Computed values

Cu₆SnO₈ (#225) by r²SCAN => θCW -214 K
Ca2MgMn2O8·2H2O (P-1) by r²SCAN+U => θCW 0.057 K
Cu₃(PO₄)₂·H₂O (#15) by r²SCAN+U => θCW -28 K
Na₂MnSn₂S₆ (#12) by r²SCAN => θCW -22 K
Gd₂V₂O₇ (#227) by r²SCAN+U => θCW -16 K
CdI2-type vanadium(II) iodide (#164) by r²SCAN+U+rVV10 => θCW 8.8 K; vs measured: Curie-Weiss temperature -143 K (CdI2 type, from high-temperature susceptibility, magnetic susceptibility)
Sr₂CoIrO₆ (#2) by r²SCAN+U => θCW 71 K
K₃Na₃VI₈ (#166) by r²SCAN+U+rVV10 => θCW -1.2 K
NaCu₂ZrCl₈ (#2) by r²SCAN+U+rVV10 => θCW 387 K
gamma-Fe₂WO₆ by r²SCAN => θCW -629 K
LaCo₅P₂ (#71) by r²SCAN => θCW 130 K
ordered Rb₀.₅Li₀.₅OsO₄ (#12) by r²SCAN => θCW -14 K
Ca2NiNb2O8 (C2/c) by r²SCAN+U => θCW 6.8 K
ZnMn₄F₁₀ (#166) by r²SCAN+U => θCW -35 K
KReH₂Br₈ (#2) by r²SCAN+rVV10 => θCW 151 K
Cs₂GdYTe₄ (#164) by r²SCAN+rVV10 => θCW -8.2 K